Computed values

When a copper-for-platinum substitution in intermetallic RhCo₆Pt in P4/mmm (1 of 4 replaced) is calculated with PBEsol+DMFT, the largest screened d-shell local moment in the paramagnetic phase is 0.840 μB and the maximum instantaneous local moment of a d shell is 1.653 μB.

When a cobalt-for-iron substitution in iron gallium silicide Fe₃GaSi₂ in P6/mmm (11.1% Co substitution) is calculated with PBEsol+DMFT, the largest screened d-shell local moment in the paramagnetic phase is 1.019 μB and the maximum instantaneous local moment of a d shell is 1.897 μB.

We ran PBEsol+DMFT on Cu3Au-type MnPt₃ and found that its largest screened d-shell local moment in the paramagnetic phase is 3.903 μB and its maximum instantaneous local moment of a d shell is 4.018 μB.

We ran PBEsol+DMFT on a nanosheet of magnesium manganese iodide Mg₂MnI₆ in P3̄1m (1L nanosheet) and found that its largest screened d-shell local moment in the paramagnetic phase is 4.870 μB and its maximum instantaneous local moment of a d shell is 4.882 μB.

When Si substituting for Ge in Ni2GeO4 in I41/amd (1 in 4) is calculated with PBEsol+DMFT, the largest screened d-shell local moment in the paramagnetic phase is 1.874 μB and the maximum instantaneous local moment of a d shell is 1.907 μB.

We ran PBEsol+DMFT on Ir substituting for Co in CoPd5 in R32 (1 in 4) and found that its largest screened d-shell local moment in the paramagnetic phase is 1.867 μB and its maximum instantaneous local moment of a d shell is 1.985 μB.

We ran PBEsol+DMFT on a neutral Ta vacancy (6-fold site) in Ta6CoC3S6 in C2/m (32-atom cell) and found that its largest screened d-shell local moment in the paramagnetic phase is 1.605 μB and its maximum instantaneous local moment of a d shell is 1.837 μB.

We ran PBEsol+DMFT on a neutral missing nickel atom in intermetallic Fe₄Co₂PtNi in P4/mmm (supercell of 32 atoms) and found that its largest screened d-shell local moment in the paramagnetic phase is 2.134 μB and its maximum instantaneous local moment of a d shell is 2.556 μB.

When molybdenum ditelluride in P6̄m2 is calculated with PBEsol+DMFT, the largest screened d-shell local moment in the paramagnetic phase is 0.045 μB and the maximum instantaneous local moment of a d shell is 1.785 μB.

When a neutral tantalum antisite on the molybdenum site in vanadium molybdenum tantalum sulfide VMo₂TaS₈ in Imm2 (supercell of 24 atoms) is calculated with PBEsol+DMFT, the largest screened d-shell local moment in the paramagnetic phase is 0.776 μB and the maximum instantaneous local moment of a d shell is 1.901 μB.

When a neutral missing hafnium atom (site 4 of 4) in hafnium titanium carbide Hf₇TiC₈ in P4/mmm (supercell of 32 atoms) is calculated with PBEsol+DMFT, the largest screened d-shell local moment in the paramagnetic phase is 0.059 μB and the maximum instantaneous local moment of a d shell is 1.469 μB.

We ran PBEsol+DMFT on the magnesium iron oxide Mg₃FeO₄ in Pm3̄m and found that its largest screened d-shell local moment in the paramagnetic phase is 3.830 μB and its maximum instantaneous local moment of a d shell is 3.851 μB.

When the zirconium titanium telluride ZrTi₂Te₆ in P3̄1m is calculated with PBEsol+DMFT, the largest screened d-shell local moment in the paramagnetic phase is 0.119 μB, the maximum instantaneous local moment of a d shell is 1.532 μB and the m*/m_band is 1.119.

We ran PBEsol+DMFT on intermetallic TaMnRuGa in F4̄3m and found that its largest screened d-shell local moment in the paramagnetic phase is 1.039 μB and its maximum instantaneous local moment of a d shell is 2.125 μB.

When a neutral missing oxygen atom (next to 1 Ni and 1 Sb) in Ba3 Ni1 O9 Sb2 in P3̄m1 (supercell of 30 atoms) is calculated with PBEsol+DMFT, the largest screened d-shell local moment in the paramagnetic phase is 1.862 μB and the maximum instantaneous local moment of a d shell is 1.900 μB.

We ran PBEsol+DMFT on a tungsten-for-titanium substitution in Ti₂GaN MAX phase (1 of 16 replaced) and found that its largest screened d-shell local moment in the paramagnetic phase is 0.092 μB and its maximum instantaneous local moment of a d shell is 1.554 μB.

We ran PBEsol+DMFT on intermetallic ScRuPtSn(100) surface in I4̄m2 (thickness t = 4.3 Å) and found that its largest screened d-shell local moment in the paramagnetic phase is 0.118 μB, its maximum instantaneous local moment of a d shell is 1.468 μB and its m*/m_band is 1.159.

When a gallium-for-cobalt substitution in intermetallic MnCoPtZn in F4̄3m (1 of 8 replaced) is calculated with PBEsol+DMFT, the largest screened d-shell local moment in the paramagnetic phase is 3.690 μB and the maximum instantaneous local moment of a d shell is 3.821 μB.

When N1 Nb1 O2 Sr1 in I4cm is calculated with PBEsol+DMFT, the largest screened d-shell local moment in the paramagnetic phase is 0.043 μB and the maximum instantaneous local moment of a d shell is 1.455 μB.

When the tantalum molybdenum nitride TaMoN in P4/nmm is calculated with PBEsol+DMFT, the largest screened d-shell local moment in the paramagnetic phase is 0.000 μB and the maximum instantaneous local moment of a d shell is 1.708 μB.

When the (010) surface of Cr2Fe in Fmmm (9.7 Å film) is calculated with PBEsol+DMFT, the largest screened d-shell local moment in the paramagnetic phase is 1.445 μB and the maximum instantaneous local moment of a d shell is 2.540 μB.

We ran PBEsol+DMFT on a neutral missing sulfur atom in palladium phosphide sulfide in P2₁3 (supercell of 24 atoms) and found that its largest screened d-shell local moment in the paramagnetic phase is 0.068 μB and its maximum instantaneous local moment of a d shell is 0.904 μB.

When a neutral Al vacancy (site 1 of 2) in VFe4Al3 in P4/mmm (32-atom cell) is calculated with PBEsol+DMFT, the largest screened d-shell local moment in the paramagnetic phase is 1.051 μB and the maximum instantaneous local moment of a d shell is 1.942 μB.

When MnPt5As in P4/mmm is calculated with PBEsol+DMFT, the largest screened d-shell local moment in the paramagnetic phase is 4.093 μB and the maximum instantaneous local moment of a d shell is 4.179 μB.

When delafossite PdCoO2 in R-3m is calculated with PBEsol+DMFT, the largest screened d-shell local moment in the paramagnetic phase is 0.093 μB and the maximum instantaneous local moment of a d shell is 1.032 μB.

When a nickel-for-zinc substitution (next to 4 Ge and 8 Pt) in magnesium platinum zinc germanide MgPt₄Zn₂Ge in P4/mmm (12.5% Ni substitution) is calculated with PBEsol+DMFT, the largest screened d-shell local moment in the paramagnetic phase is 0.245 μB and the maximum instantaneous local moment of a d shell is 0.985 μB.

We ran PBEsol+DMFT on a neutral missing sulfur atom (next to 2 Hf and 1 V) in Hf1 S2 Se2 V1 in Cm (supercell of 36 atoms) and found that its largest screened d-shell local moment in the paramagnetic phase is 1.619 μB and its maximum instantaneous local moment of a d shell is 2.227 μB.

We ran PBEsol+DMFT on a (010) film of Ag3MnF7 (about 11 Å thick (on the ordered crystal's own axes)) and found that its largest screened d-shell local moment in the paramagnetic phase is 2.957 μB and its maximum instantaneous local moment of a d shell is 3.078 μB.

When a neutral missing oxygen atom in titanium manganese oxide TiMn₂O₆ in P3̄1m (supercell of 27 atoms) is calculated with PBEsol+DMFT (remark: not the ground state), the largest screened d-shell local moment in the paramagnetic phase is 3.768 μB and the maximum instantaneous local moment of a d shell is 3.878 μB.

When the (110) surface of TiFe2Ga in Fm-3m (6.1 Å film) is calculated with PBEsol+DMFT, the largest screened d-shell local moment in the paramagnetic phase is 1.133 μB, the maximum instantaneous local moment of a d shell is 2.056 μB and the m*/m_band is 2.207.

We ran PBEsol+DMFT on CrGe2 in Pnma and found that its largest screened d-shell local moment in the paramagnetic phase is 0.158 μB, its maximum instantaneous local moment of a d shell is 1.920 μB and its m*/m_band is 1.265.

We ran PBEsol+DMFT on the magnesium manganese sulfide Mg₅MnS₆ in C2/m and found that its largest screened d-shell local moment in the paramagnetic phase is 4.796 μB and its maximum instantaneous local moment of a d shell is 4.817 μB.